Calculated properties

## C on Si's site near the interface of nitrided SiO2 on the polar faces of 4H-SiC, 5.8 Å into the 4H-SiC from interface 1, the Si face, (0001), of 4H-SiC against nitrided SiO2, at a site bonded to 4 C
HSE results
remark: one site in one model; one charge is only metastable; this method missed its lab check
thermodynamic transition level ε(0/-2) relative to the 4H-SiC valence band maximum: 3.40 eV
EC − ε(0/-2) of 4H-SiC: -0.27 eV
E(0/-2) − EV, with EV of amorphous SiO2: 5.89 eV
thermodynamic transition level (0/-2), energy below the conduction band minimum of amorphous SiO2: 1.58 eV
thermodynamic transition level ε(-1/-2) relative to the 4H-SiC valence band maximum: 3.33 eV
EC − ε(-1/-2) of 4H-SiC: -0.19 eV

## gas-phase ion-pair formation e⁻ + ZrCl3(OEt) → ZrCl3⁻ + OEt⁺ (rearranged) + e⁻
B2GP-PLYP-D3(BJ)//ωB97X-D3(BJ) results
remark: not checked against measurements; a ground state's spin is unsure; spin-contaminated
thermochemical threshold Eth(0 K): 10.12 eV

## amorphous ternary oxide containing indium and gallium in a mole ratio of 2 to 1, O atom (bonded to 2 In and 1 Ga; 2.84 Å from the defect) at an O vacancy (charge +2; the missing O was bonded to 3 In and 1 Ga; nearest metals Ga at 2.1 Å, In at 2.4 Å, In at 2.6 Å, Ga at 3.2 Å and In at 3.3 Å)
LAK on r2SCAN geometries results
remark: such values missed their lab check; a learned potential made the glass
oxygen-17 quadrupolar coupling C_Q: 4.63 MHz

## wet-etch reaction in which aqueous OH⁻ cleaves the Si-N bond of SiH3-NHSiH3 (a molecular model of polysilazane or H-rich nitride), 3 further explicit waters, etchant at 1 mol/L, associative path
r2SCAN-D4/SMD//B3LYP-D4 results
remark: this method missed its lab check; the change with temperature is unreliable; ωB97M-V's Si-N barriers are far below those from measured etch rates
log10(k_Eyring/s⁻¹) per bond at 80 °C with 1 mol/L etchant: 5.7

## the aqueous cleavage of the Si-O bond of Si(OSiH3)F2-OSiH3 (a cluster model of SiO2) by NH2OH (by its O), 3 further explicit waters, etchant at 1 mol/L, associative path
ωB97M-V/SMD//B3LYP-D4 results
remark: this method missed its lab check
Int3 adduct free energy vs. free reactants (25 °C): 42.8 kJ mol⁻¹
Gibbs free energy change from the separated reactants to the fourth intermediate (an adduct) at 25 °C: 40.6 kJ mol⁻¹
Gibbs free energy of the fourth transition state (Si-O bond cleavage) relative to the separated reactants at 25 °C: 43.4 kJ mol⁻¹
ΔG(separated reactants → product complex) at 25 °C: 16.1 kJ mol⁻¹

## bare hexagonal La2O3(0001), reaction SiMe3(NMe2) → SiMe3* + NMe2* (dissociative adsorption), 1.20 nm² cell
rev-vdW-DF2//r2SCAN+rVV10 results
remark: not checked against measurements
adsorption energy before reaction (negative if bound): -0.78 eV
overall reaction energy, from the separated reactants to the product: -0.86 eV
product energy referenced to the separated reactants, at the energetically preferred site found: -0.88 eV

## Br/Al3Ti(110) adlayer system with atomic Br on the Al termination, 1.4 nm² cell
r2SCAN+rVV10//rev-vdW-DF2 results
remark: not checked against measurements
average formation energy per adsorbate at a coverage of 0.7 nm⁻², relative to gas-phase Br2: -2.12 eV
average formation energy per adsorbate at a coverage of 2.9 nm⁻², relative to gas-phase Br2: -2.14 eV
average formation energy per adsorbate at a coverage of 4.3 nm⁻², relative to gas-phase Br2: -2.14 eV

## the gas-phase dissociative ionization e⁻ + nBuOH → nPr + CH2OH⁺ + 2 e⁻, parent molecule: 1-butanol
r2SCAN-D4//ωB97X-D3(BJ) results
thermochemical threshold Eth(0 K): 10.98 eV